Calculated properties

Zr6P2N (P-62m) by r2SCAN meta-GGA → crystal density 6.61 g/cm3, energy relative to competing phases 343 meV per atom, energy of cohesion 6.02 eV atom⁻¹, DOS(E_F) 0.73 per eV per atom
Sm2Pd4Ga3 (Cmce) by phonons alone in PBEsol, at 300 K → electronic mean free path ℓ at room temperature 2.44 nm
Zr7Ir3 (P63mc) by r2SCAN meta-GGA → K_0 123 GPa
K5Bi2Sb2 (C2/m) by r2SCAN meta-GGA → K_0 15 GPa
TaGa2 (Cmcm), (151) facet by r2SCAN meta-GGA → specific surface energy 1.73 J m-2
Tm3Sb5O12 (I-43m) by r2SCAN meta-GGA → K_0 77 GPa
Ta2NiAs (P21/m), (012) surface, no spin by r2SCAN+rVV10 → specific surface energy 2.19 J m-2
Ti2VO5 (C2/c) by r2SCAN meta-GGA → enthalpy of formation -3.11 eV atom⁻¹